With r2SCAN, we obtain for Cu3 Ge4 Sn1 Sr2 (space group P-4m2) a Fermi-level DOS projected onto Sr 4d orbitals (per eV per Sr atom) of 0.27, a Fermi-level DOS projected onto Cu 3d orbitals (per eV per Cu atom) of 0.15, a Fermi-level DOS projected onto Sn 5s orbitals (per eV per Sn atom) of 0.066, a Fermi-level DOS projected onto Sn 5p orbitals (per eV per Sn atom) of 0.12, a Fermi-level DOS projected onto Ge 4s orbitals (per eV per Ge atom) of 0.051 and a Fermi-level DOS projected onto Ge 4p orbitals (per eV per Ge atom) of 0.47.

With r2SCAN, we obtain for O12 Sc6 V1 (space group R-3) a Fermi-level DOS projected onto Sc 3d orbitals (per eV per Sc atom) of 0.048, a Fermi-level DOS projected onto V 3d orbitals (per eV per V atom) of 0.050 and a Fermi-level DOS projected onto O 2p orbitals (per eV per O atom) of 0.64.

With r2SCAN, we obtain for Ag1 Al2 Ir2 Ni1 Ti2 (space group P-4m2) a Fermi-level DOS projected onto Ti 3d orbitals (per eV per Ti atom) of 0.91, a Fermi-level DOS projected onto Ni 3d orbitals (per eV per Ni atom) of 0.50, a Fermi-level DOS projected onto Ir 5d orbitals (per eV per Ir atom) of 0.36, a Fermi-level DOS projected onto Ag 4d orbitals (per eV per Ag atom) of 0.19 and a Fermi-level DOS projected onto Al 3p orbitals (per eV per Al atom) of 0.30.

With r2SCAN, we obtain for Pt6 Sn1 Y2 (space group C2/m) a Fermi-level DOS projected onto Y 4d orbitals (per eV per Y atom) of 0.31, a Fermi-level DOS projected onto Pt 5d orbitals (per eV per Pt atom) of 0.28, a Fermi-level DOS projected onto Sn 5s orbitals (per eV per Sn atom) of 0.085 and a Fermi-level DOS projected onto Sn 5p orbitals (per eV per Sn atom) of 0.29.

With r2SCAN, we obtain for Au7 Ba2 Ge1 (space group P-4m2) a Fermi-level DOS projected onto Ba 5d orbitals (per eV per Ba atom) of 0.29, a Fermi-level DOS projected onto Au 5d orbitals (per eV per Au atom) of 0.065, a Fermi-level DOS projected onto Ge 4s orbitals (per eV per Ge atom) of 0.042 and a Fermi-level DOS projected onto Ge 4p orbitals (per eV per Ge atom) of 0.51.

With r2SCAN, we obtain for Ag3 Au1 (space group I4/mmm) a Fermi-level DOS projected onto Ag 4d orbitals (per eV per Ag atom) of 0.040 and a Fermi-level DOS projected onto Au 5d orbitals (per eV per Au atom) of 0.061.

With r2SCAN, we obtain for In7 Mg4 Zn1 (space group P-3m1) a Fermi-level DOS projected onto Zn 3d orbitals (per eV per Zn atom) of 0.009, a Fermi-level DOS projected onto In 5s orbitals (per eV per In atom) of 0.11 and a Fermi-level DOS projected onto In 5p orbitals (per eV per In atom) of 0.34.

With r2SCAN, we obtain for Ca1 Ir2 Sb2 (space group P4/nmm) a Fermi-level DOS projected onto Ca 3d orbitals (per eV per Ca atom) of 0.27, a Fermi-level DOS projected onto Ir 5d orbitals (per eV per Ir atom) of 0.46, a Fermi-level DOS projected onto Sb 5s orbitals (per eV per Sb atom) of 0.030 and a Fermi-level DOS projected onto Sb 5p orbitals (per eV per Sb atom) of 0.29.

With r2SCAN, we obtain for LaCeVN4 (space group Cmcm) a Fermi-level DOS projected onto La 5d orbitals (per eV per La atom) of 0.010, a Fermi-level DOS projected onto La 4f orbitals (per eV per La atom) of 0.007, a Fermi-level DOS projected onto Ce 5d orbitals (per eV per Ce atom) of 0.018, a Fermi-level DOS projected onto Ce 4f orbitals (per eV per Ce atom) of 0.077, a Fermi-level DOS projected onto V 3d orbitals (per eV per V atom) of 0.065 and a Fermi-level DOS projected onto N 2p orbitals (per eV per N atom) of 0.088.

With r2SCAN, we obtain for B5 Eu2 Os3 (space group C2) a Fermi-level DOS projected onto Eu 5d orbitals (per eV per Eu atom) of 0.37, a Fermi-level DOS projected onto Eu 4f orbitals (per eV per Eu atom) of 1.40, a Fermi-level DOS projected onto Os 5d orbitals (per eV per Os atom) of 0.43 and a Fermi-level DOS projected onto B 2p orbitals (per eV per B atom) of 0.12.

With r2SCAN, we obtain for CaFe₄Sb₁₂ skutterudite a Fermi-level DOS projected onto Ca 3d orbitals (per eV per Ca atom) of 0.17, a Fermi-level DOS projected onto Fe 3d orbitals (per eV per Fe atom) of 0.57, a Fermi-level DOS projected onto Sb 5s orbitals (per eV per Sb atom) of 0.016 and a Fermi-level DOS projected onto Sb 5p orbitals (per eV per Sb atom) of 0.12.

With r2SCAN, we obtain for LuNiAl4 (space group Cmcm) a Fermi-level DOS projected onto Lu 5d orbitals (per eV per Lu atom) of 0.50, a Fermi-level DOS projected onto Lu 4f orbitals (per eV per Lu atom) of 0.003, a Fermi-level DOS projected onto Ni 3d orbitals (per eV per Ni atom) of 0.25 and a Fermi-level DOS projected onto Al 3p orbitals (per eV per Al atom) of 0.20.

Calculations on LaPd6Sb3 (space group P1) with r2SCAN yield a Fermi-level DOS projected onto La 5d orbitals (per eV per La atom) of 0.44, a Fermi-level DOS projected onto La 4f orbitals (per eV per La atom) of 0.067, a Fermi-level DOS projected onto Pd 4d orbitals (per eV per Pd atom) of 0.28, a Fermi-level DOS projected onto Sb 5s orbitals (per eV per Sb atom) of 0.091 and a Fermi-level DOS projected onto Sb 5p orbitals (per eV per Sb atom) of 0.50.

Calculations on Er1 Ga1 (space group Cmcm) with r2SCAN yield a Fermi-level DOS projected onto Er 5d orbitals (per eV per Er atom) of 0.76, a Fermi-level DOS projected onto Ga 4s orbitals (per eV per Ga atom) of 0.008 and a Fermi-level DOS projected onto Ga 4p orbitals (per eV per Ga atom) of 0.26.

With r2SCAN, we obtain for Al1 Fe2 Ga1 Rh2 Zr2 (space group P-4m2) a Fermi-level DOS projected onto Zr 4d orbitals (per eV per Zr atom) of 0.25, a Fermi-level DOS projected onto Fe 3d orbitals (per eV per Fe atom) of 0.58, a Fermi-level DOS projected onto Rh 4d orbitals (per eV per Rh atom) of 0.29, a Fermi-level DOS projected onto Ga 4s orbitals (per eV per Ga atom) of 0.017, a Fermi-level DOS projected onto Ga 4p orbitals (per eV per Ga atom) of 0.18 and a Fermi-level DOS projected onto Al 3p orbitals (per eV per Al atom) of 0.26.

Calculations on Mn3 Pd4 Sn1 (space group I4/mmm) with r2SCAN yield a Fermi-level DOS projected onto Mn 3d orbitals (per eV per Mn atom) of 0.19, a Fermi-level DOS projected onto Pd 4d orbitals (per eV per Pd atom) of 0.18, a Fermi-level DOS projected onto Sn 5s orbitals (per eV per Sn atom) of 0.052 and a Fermi-level DOS projected onto Sn 5p orbitals (per eV per Sn atom) of 0.58.

Calculations on Co4 Ir1 Ni4 (space group I4/mmm) with r2SCAN yield a Fermi-level DOS projected onto Co 3d orbitals (per eV per Co atom) of 0.95, a Fermi-level DOS projected onto Ni 3d orbitals (per eV per Ni atom) of 0.94 and a Fermi-level DOS projected onto Ir 5d orbitals (per eV per Ir atom) of 0.70.

With r2SCAN, we obtain for Au1 C2 La2 (space group C2/c) a Fermi-level DOS projected onto La 5d orbitals (per eV per La atom) of 0.78, a Fermi-level DOS projected onto La 4f orbitals (per eV per La atom) of 0.094, a Fermi-level DOS projected onto Au 5d orbitals (per eV per Au atom) of 0.050 and a Fermi-level DOS projected onto C 2p orbitals (per eV per C atom) of 0.25.

Calculations on Nb14 Rh1 Sn1 (space group Cmmm) with r2SCAN yield a Fermi-level DOS projected onto Nb 4d orbitals (per eV per Nb atom) of 0.84, a Fermi-level DOS projected onto Rh 4d orbitals (per eV per Rh atom) of 0.74, a Fermi-level DOS projected onto Sn 5s orbitals (per eV per Sn atom) of 0.052 and a Fermi-level DOS projected onto Sn 5p orbitals (per eV per Sn atom) of 0.34.

With r2SCAN, we obtain for CuPt-type PdAg a Fermi-level DOS projected onto Pd 4d orbitals (per eV per Pd atom) of 0.72 and a Fermi-level DOS projected onto Ag 4d orbitals (per eV per Ag atom) of 0.035.

With r2SCAN+rVV10, we obtain for Bi6 Sr1 Y5 (space group C2/m) a Fermi-level DOS projected onto Sr 4d orbitals (per eV per Sr atom) of 0.13, a Fermi-level DOS projected onto Y 4d orbitals (per eV per Y atom) of 0.14, a Fermi-level DOS projected onto Bi 6s orbitals (per eV per Bi atom) of 0.002 and a Fermi-level DOS projected onto Bi 6p orbitals (per eV per Bi atom) of 0.28.

Calculations on Al12 Au1 La4 (space group Im-3m) with r2SCAN yield a Fermi-level DOS projected onto La 5d orbitals (per eV per La atom) of 0.54, a Fermi-level DOS projected onto La 4f orbitals (per eV per La atom) of 0.12, a Fermi-level DOS projected onto Au 5d orbitals (per eV per Au atom) of 0.090 and a Fermi-level DOS projected onto Al 3p orbitals (per eV per Al atom) of 0.23.

Calculations on Sn2 Ta5 Ti1 (space group P-4m2) with r2SCAN yield a Fermi-level DOS projected onto Ti 3d orbitals (per eV per Ti atom) of 1.48, a Fermi-level DOS projected onto Ta 5d orbitals (per eV per Ta atom) of 1.21, a Fermi-level DOS projected onto Sn 5s orbitals (per eV per Sn atom) of 0.024 and a Fermi-level DOS projected onto Sn 5p orbitals (per eV per Sn atom) of 0.21.

With r2SCAN, we obtain for Co1 Ge1 Th1 (space group Cmcm) a Fermi-level DOS projected onto Th 6d orbitals (per eV per Th atom) of 0.43, a Fermi-level DOS projected onto Th 5f orbitals (per eV per Th atom) of 0.19, a Fermi-level DOS projected onto Co 3d orbitals (per eV per Co atom) of 0.84, a Fermi-level DOS projected onto Ge 4s orbitals (per eV per Ge atom) of 0.013 and a Fermi-level DOS projected onto Ge 4p orbitals (per eV per Ge atom) of 0.29.

With r2SCAN, we obtain for La2Au15Sn2 (space group R-3m) a Fermi-level DOS projected onto La 5d orbitals (per eV per La atom) of 1.04, a Fermi-level DOS projected onto La 4f orbitals (per eV per La atom) of 0.10, a Fermi-level DOS projected onto Au 5d orbitals (per eV per Au atom) of 0.12, a Fermi-level DOS projected onto Sn 5s orbitals (per eV per Sn atom) of 0.043 and a Fermi-level DOS projected onto Sn 5p orbitals (per eV per Sn atom) of 0.47.

Calculations on Al1 Ge3 La2 (space group Imm2) with r2SCAN yield a Fermi-level DOS projected onto La 5d orbitals (per eV per La atom) of 0.50, a Fermi-level DOS projected onto La 4f orbitals (per eV per La atom) of 0.12, a Fermi-level DOS projected onto Al 3p orbitals (per eV per Al atom) of 0.16, a Fermi-level DOS projected onto Ge 4s orbitals (per eV per Ge atom) of 0.088 and a Fermi-level DOS projected onto Ge 4p orbitals (per eV per Ge atom) of 0.19.

Calculations on C1 Se5 Ta4 (space group C2/m) with r2SCAN yield a Fermi-level DOS projected onto Ta 5d orbitals (per eV per Ta atom) of 0.37, a Fermi-level DOS projected onto C 2p orbitals (per eV per C atom) of 0.028 and a Fermi-level DOS projected onto Se 4p orbitals (per eV per Se atom) of 0.089.

Calculations on Ba6RhI3Br2 (space group C2/m) with r2SCAN+rVV10 yield a Fermi-level DOS projected onto Ba 5d orbitals (per eV per Ba atom) of 0.38, a Fermi-level DOS projected onto Rh 4d orbitals (per eV per Rh atom) of 0.23, a Fermi-level DOS projected onto I 5p orbitals (per eV per I atom) of 0.022 and a Fermi-level DOS projected onto Br 4p orbitals (per eV per Br atom) of 0.022.

Calculations on Zr3Rh (space group Cmcm) with r2SCAN yield a Fermi-level DOS projected onto Zr 4d orbitals (per eV per Zr atom) of 1.00 and a Fermi-level DOS projected onto Rh 4d orbitals (per eV per Rh atom) of 0.31.

With r2SCAN, we obtain for Al1 Pd3 Ti2 (space group Cmmm) a Fermi-level DOS projected onto Ti 3d orbitals (per eV per Ti atom) of 1.15, a Fermi-level DOS projected onto Pd 4d orbitals (per eV per Pd atom) of 0.34 and a Fermi-level DOS projected onto Al 3p orbitals (per eV per Al atom) of 0.32.

With r2SCAN, we obtain for CrFe2Pd8 (space group C2/m) a Fermi-level DOS projected onto Cr 3d orbitals (per eV per Cr atom) of 0.76, a Fermi-level DOS projected onto Fe 3d orbitals (per eV per Fe atom) of 0.70 and a Fermi-level DOS projected onto Pd 4d orbitals (per eV per Pd atom) of 0.31.

With r2SCAN, we obtain for Ir2 Ni1 Pt2 Rh4 (space group C2/m) a Fermi-level DOS projected onto Ni 3d orbitals (per eV per Ni atom) of 1.22, a Fermi-level DOS projected onto Rh 4d orbitals (per eV per Rh atom) of 1.16, a Fermi-level DOS projected onto Ir 5d orbitals (per eV per Ir atom) of 1.27 and a Fermi-level DOS projected onto Pt 5d orbitals (per eV per Pt atom) of 0.69.